Computed values

- Cr4GeSe8 in R-3m: DFT (r2SCAN) log moment slope with log volume 0.33, hydrostatic bulk modulus 41.2 GPa
- Zr3VSe6 in R-3: DFT (r2SCAN) log moment slope with log volume 0.76, hydrostatic bulk modulus 57.9 GPa
- Co8IrS8 in Fm-3m: DFT (r2SCAN) log moment slope with log volume 20.3, hydrostatic bulk modulus 122 GPa
- Zr5Ga3 in P63/mcm: DFT (r2SCAN) log moment slope with log volume 2.18, hydrostatic bulk modulus 112 GPa
- MnCo2ZnN in P4/mmm: DFT (r2SCAN) log moment slope with log volume 1.04, hydrostatic bulk modulus 178 GPa
- YScSb in P4/nmm: DFT (r2SCAN) log moment slope with log volume 2.10, hydrostatic bulk modulus 73.1 GPa
- ScZrSe2 in Imm2: DFT (r2SCAN) log moment slope with log volume 0.72, hydrostatic bulk modulus 104 GPa
- Ca2CuAlO5 in Ima2: DFT (r2SCAN) log moment slope with log volume 0.02, hydrostatic bulk modulus 141 GPa